Calculated properties

Ir5Al3 (space group P4/mmm) by Meep, on r²SCAN -> WGP extinction ratio at 248 nm 29.1 dB, wire-grid polarizer transmittance at 248 nm 45 %
Bi6O6TeBr4 (space group R-3m, No. 166) by Meep, on r²SCAN with the gap of HSE06 -> WGP extinction ratio at 248 nm 37.5 dB, wire-grid polarizer transmittance at 248 nm 43 %
HfTa2N (space group Immm, No. 71) by Meep, on r²SCAN -> WGP extinction ratio at 248 nm 28.9 dB, wire-grid polarizer transmittance at 248 nm 45 %
Gd5Zn2As3O5 (space group P3m1, No. 156), gap: HSE06, wavelength: 248, period: 100, width: 30, height: 150 by an index that was given by hand (remark: with an index that was given by hand) -> WGP extinction ratio at 248 nm 56.6 dB, wire-grid polarizer transmittance at 248 nm 40 %, film RI at 248 nm 2.81, film extinction coefficient at 248 nm 1.64
LuHfIrPtSb2 (space group R3m, No. 160) by Meep, on r²SCAN+rVV10 with the gap of HSE06 -> WGP extinction ratio at 248 nm 39.3 dB, wire-grid polarizer transmittance at 248 nm 42 %
MgGe3N4 (space group P212121, No. 19), gap: HSE06, wavelength: 248, period: 100, width: 30, height: 150 by Meep, on r²SCAN+rVV10 with the gap of HSE06 -> WGP extinction ratio at 248 nm 18.2 dB, wire-grid polarizer transmittance at 248 nm 55 %
AuSiP (space group R3m, No. 160) by Meep, on r²SCAN with the gap of HSE06 -> WGP extinction ratio at 248 nm 39.3 dB, wire-grid polarizer transmittance at 248 nm 42 %
CuCoO2 (space group P42/mmc) by Meep, on r²SCAN+U with the gap of HSE06 -> WGP extinction ratio at 248 nm 17.2 dB, wire-grid polarizer transmittance at 248 nm 55 %
Ti6TaV3O22 (space group P1) by Meep, on r²SCAN+U with the gap of HSE06 -> WGP extinction ratio at 248 nm 48.9 dB, wire-grid polarizer transmittance at 248 nm 39 %
hexagonal Sb2Te by Meep, on r²SCAN+D4 -> WGP extinction ratio at 248 nm 14.6 dB, wire-grid polarizer transmittance at 248 nm 41 %
Ba2BiAlS5 (space group Pnma, No. 62), gap: own, wavelength: 248, period: 100, width: 30, height: 150 by Meep, on r²SCAN -> WGP extinction ratio at 248 nm 30.8 dB, wire-grid polarizer transmittance at 248 nm 46 %
Zr8N7 (space group C2/m, No. 12) by Meep, on r²SCAN -> WGP extinction ratio at 248 nm 21.4 dB, wire-grid polarizer transmittance at 248 nm 50 %